Computed values

When a boron atom occupying an aluminum lattice site paired with a nitrogen interstitial in wurtzite AlN (P6₃mc) (charge 0, spin 1/2, about Cs symmetry, nucleus: B with 4 N at 1.51 to 1.64 Å, part of the defect, 1.51 Å from the atom with the most spin) is calculated with HSE06 (remark: in a test radical the isotropic part was over 25% off the all-electron value), the principal ¹¹B hyperfine value (smallest in size) is -13.4 MHz, the principal ¹¹B hyperfine value (middle in size) is -20.2 MHz, the principal ¹¹B hyperfine value (largest in size) is -21.6 MHz and the core-polarization part of the isotropic ¹¹B hyperfine coupling is 2.14 MHz.

We ran HSE06 on a rhodium atom occupying a gallium lattice site in InGaZnO₄ (P2/m) (Ga and Zn ordered in rows, charge 0, spin 1, about Cs symmetry, nucleus: Ga with 5 O at 1.87 to 2.19 Å, 3.35 Å from the atom with the most spin, mean of 2 alike) (remark: the isotropic part lacks core polarization) and found that its principal ⁶⁹Ga hyperfine value (smallest in size) is 18.3 MHz, its principal ⁶⁹Ga hyperfine value (middle in size) is 19.8 MHz and its principal ⁶⁹Ga hyperfine value (largest in size) is 23.9 MHz.